DFT results

- WPtNi2Al4 (R3m): SevenNet-0 (machine-learned potential) elastic stiffness coefficient c44 18.44 GPa, isotropic Poisson ratio (VRH) 0.446, longitudinal wave velocity of the polycrystalline aggregate 4.363 km/s, speed of sound (shear waves, polycrystal) 1.366 km/s, elastic Debye temperature θD 194.3 K
- ZnZr6Sb2 (P-62m): PET-OMat-S (machine-learned potential) bulk elastic modulus 106 GPa
- Cu4AuRh (Pmmm): DFT (r2SCAN) longest center-to-vertex distance in the Au coordination polyhedron 2.794 Å
- Yb4SiSe3 (P2/c): PET-OMat-S (machine-learned potential) bulk elastic modulus 76 GPa
- C14H18Au2Cl4N2 (C2/m), (001) biaxial strain, ε = -0.75%: HSE06+D3 longest center-to-vertex distance in the Cl coordination polyhedron 2.672 Å, strain along the (001) plane normal 0.400 %
- InAuF5 (P4/n): HSE06+D3(BJ) (remark: doubtful: a missing or small moment may come from starting with too little spin, or none) calculated band gap 0.00 eV
- C2H8BrN (C2/m): r2SCAN+D4 enthalpy of formation -0.35 eV per atom
- CoSi (cobalt monosilicide) (C2/m): N12 cell volume per atom 11.5 Å^3/atom